Simulation summary

Q: What does r2SCAN ΔSCF on r2SCAN+rVV10 geometries give for a Mg atom (bonded to 7 C, and to As of the surface) of intact adsorbed MgCp2 on clean GaAs(110) (adsorbed at an areal density of 0.74/nm²) (remark: its lab check passed, but had no case like this; partly dissociated, with a bond stretched by over 18%; its calibration, in a metal, may not carry over)?
A: The Mg 2p3/2 core ionization energy (relative to the vacuum level of the surface with no adsorbate, calibrated using one experimental peak) is 55.63 eV.

Task: estimate the HSE06 ΔSCF on r2SCAN+rVV10 geometries result for a Mg atom (in C7H9MgO3; bonded to C, and to 3 O of the surface) of the adsorbed product of the step O-Mg(EtCp)* + O3 → O-Mg(EtCpO3)* (earlier: Mg(EtCp)2 binds at O-H and loses EtCp as EtCpH) on α-cristobalite SiO2(101) surface with 4.9 single silanol groups per nm² (adsorbed at an areal density of 0.61/nm²) (remark: its lab check passed, but had no case like this; its calibration, in a metal, may not carry over; the product may have lower forms).
Answer: Mg 2p3/2 core ionization energy (relative to the vacuum level of the surface with no adsorbate, calibrated using one experimental peak) 56.20 eV

Task: estimate the r2SCAN ΔSCF on r2SCAN+rVV10 geometries result for a Mg atom (in C5H5Mg; bonded to 5 C, and to Ge of the surface) of the adsorbed product of the step Ge-H* + MgCp2 → Ge-Mg(C5H5)* + CpH on 2×1-reconstructed Ge(100) slab with both atoms of every dimer singly H-terminated (adsorbed at an areal density of 0.78/nm²) (remark: its lab check passed, but had no case like this; its calibration, in a metal, may not carry over; the product may have lower forms).
Answer: Mg 2p3/2 core ionization energy (relative to the vacuum level of the surface with no adsorbate, calibrated using one experimental peak) 55.36 eV

Task: estimate the r2SCAN ΔSCF on r2SCAN+rVV10 geometries result for a surface Mg atom (bonded to 5 O, and to F of the adsorbate; 1.1 Å below the adsorbate-free surface's top heavy atom; Mg-O 2.01 to 2.12 Å, Mg-adsorbate F 1.98 Å; one of 2 alike) beside reacted WF6 (split into F5OW (with O from the slab, with no bond to the surface) and F (on Mg)) on MgO(111) (hydroxylated, bridging OH: 13.1 nm⁻²) (adsorbed at an areal density of 1.09/nm²) (remark: its lab check passed, but had no case like this; its calibration, in a metal, may not carry over; other products may be lower).
Answer: Mg 2p3/2 core ionization energy (relative to the vacuum level of the surface with no adsorbate, calibrated using one experimental peak) 51.57 eV